DFT results

PET-MAD-S 1.6 (machine-learned potential) gives ordered Hf0.2Zr0.8 (space group Immm, no. 71) (-1% biaxial strain parallel to (010)) (remark: without LO-TO splitting) a highest Γ-point phonon frequency of 181 1/cm.